First-principles data

We ran harmonic transition-state theory on RPBE//rev-vdW-DF2 on CpTiCl3* + AlI<sub>3</sub>* → CpTiCl2* + AlClI<sub>3</sub>* on the Al-terminated γ-TiAl(110) surface (remark: a bond is so stretched that an adsorbate may be little more than its pieces; may include the slab's own magnetism; the surface itself rearranges; the program warned about an electronic state; close to its periodic image, so may depend on the cell's size; only an estimate, as no saddle converged; a reactant or product has no intact minimum; further bonds break past the saddle) and found that its lg(k<sub>rev</sub>/s⁻¹) at 300 °C, site-normalised, unit coverages is 5.8.
We ran DFT (LDA) on a 5-layer stack of MoS2 in AbA BcB CaC AbA CaC stacking (registry given bottom first, anions in caps) (remark: not checked against measurements) and found that its V_2 − V_1 (mean electrostatic potential at each layer's atoms, layers numbered from the bottom) is -68.8 mV, its V_3 − V_2 (mean electrostatic potential at each layer's atoms, layers numbered from the bottom) is -82.8 mV, its V_4 − V_3 (mean electrostatic potential at each layer's atoms, layers numbered from the bottom) is -79.9 mV and its V_5 − V_4 (mean electrostatic potential at each layer's atoms, layers numbered from the bottom) is 66.4 mV.
We ran r²SCAN+rVV10//rev-vdW-DF2 on the reaction CH3N(CH3)CHC(CH3)O* → CH3N(CH)CH3* + CH3CO* on Ni-terminated δ-Ni2Si(100) (axes b < a < c) (remark: not checked against measurements) and found that its surface reaction energy ΔE, each adsorbate in its own cell is 0.64 eV.
We ran DFT-PBEsol on wurtzite GaN with Mg on 2.08% of the cation sites and O on 2.08% of the anion sites (stress-free, one quasi-random Ga47MgN47O cell, single domain) (remark: not checked against measurements) and found that its stiffness coefficient C11 is 338 GPa, its stiffness coefficient C12 is 127 GPa, its stiffness coefficient C13 is 93 GPa, its stiffness coefficient C33 is 372 GPa and its stiffness coefficient C44 is 89 GPa.
We ran harmonic transition-state theory on optB88-vdW//rev-vdW-DF2 on CH<sub>3</sub>CCHCCH<sub>2</sub>* → CH<sub>2</sub>CCHCCH<sub>2</sub>* + H* on the Al-terminated RuAl(100) surface (remark: the same calculation in rev-vdW-DF2 missed its lab check on barriers) and found that its log10 of the forward rate coefficient in s⁻¹ at 200 °C is -1.0, its log10 of the forward rate coefficient in s⁻¹ at 300 °C is 1.3, its log10 of the forward rate coefficient in s⁻¹ at 400 °C is 2.9 and its lg(k<sub>rev</sub>/s⁻¹) at 300 °C, site-normalised, unit coverages is 5.6.
When the reaction O-H* + RuO4 → O-RuO3(OH)* at a full inhibitor layer of CF3COOH (bound by CF3COOH + OH* → C2O2F3* + H2O; 3.4 per nm²), less one molecule per cell, on amorphous SiO2 with 4.1 OH per nm² (1.45 nm² cell) is calculated with ωB97M-V//r²SCAN+rVV10 (remark: not checked against measurements; its electronic state is in doubt; one patch of a glass that a learned potential made; the slab has a lower form), the reaction energy with the products still adsorbed, referenced to the separated reactants is 0.73 eV.
We ran r²SCAN+rVV10 on initially bare wurtzite ZnO(10-10), after adsorbing 8.9 HCl per nm² (1.34 nm² cell) (remark: a rebuilt layer, which a real surface needn't reach; from a provisional projection) and found that its initial mean ICOHP of intact Zn–O backbonds, surface Zn later bonded to 1 added Cl is -2.41 eV and its average Zn-O back-bond ICOHP after surface modification (unbroken bonds, surface Zn with 1 added Cl) is -1.88 eV.
When the reaction Mg* + 2 Cl* → Mg vacancy + MgCl2(g) at a top Mg atom (originally bonded to 5 Cl) on MgCl<sub>2</sub> (10-14) (1.56 nm² supercell) is calculated with HSE06-D3(BJ)//r²SCAN+rVV10 (remark: not checked against measurements), the energy required for desorption of the etch product is 3.48 eV.
When the aqueous cleavage of the Ge-O bond of GeCl3-OGeH3 (a cluster model of GeO2) by HF with H3O⁺ (3 further explicit waters, etchant at 1 mol/L, its parts already together, associative path) is calculated with ωB97M-V/C-PCM//B3LYP-D4 (remark: this method missed its lab check; in ωB97M-V/SMD it lies below a neighboring minimum, so is no barrier from that side), the G(TS2) − G(separated reactants) for H transfer at 25 °C is 46.5 kJ/mol.
We ran a collision-limit estimate on ωB97M-V//PBE0-D3(BJ) on the gas-phase reaction Ru(CO)4(thf) → Ru(CO)4 + THF (thf: tetrahydrofuran) (remark: not checked against measurements) and found that its maximum possible log10 k∞ at 200 °C, k∞ in s⁻¹ is 11.6 and its maximum possible log10 k∞ at 300 °C, k∞ in s⁻¹ is 12.9.
We ran HSE06//r²SCAN+rVV10 on the removal of one surface atom as SiCl3(g) on initially bare Si(100), with buckled dimers (p(2×2)), after adsorbing 13.5 Cl per nm² (1.18 nm² cell) (remark: not checked against measurements; a rebuilt layer, which a real surface needn't reach; an upper bound) and found that its removal energy at the easiest site found, with any ligands taken from the surface is 1.84 eV.
We ran DFT-r2SCAN on Hf on Ge's site at the 30° Shockley partial in Ge (Fd-3m) (Burgers vector 1/6⟨112⟩, line along ⟨110⟩, glide plane (111), core structure: glide set, with its core atoms paired along the line, one defect per 16.1 Å of line) and found that its nearest-neighbor distance of Hf at the dislocation core, charge state 0 is 2.58 Å, its net atomic charge of Hf at the dislocation core from Löwdin population analysis, charge state 0 is 0.58 e, its core-centre distance of the minimum-energy site, charge 0 is 1.5 Å and its excess Voronoi cell volume in the defect-free core at its preferred segregation site (charge state 0) is 1.7 %.